{"formula": "Sr2MgZn3Sn4", "sg": "P-4m2", "xc": "r2SCAN", "permittivity at 633 nm (ε1)": 11, "permittivity at 633 nm (ε2)": 22}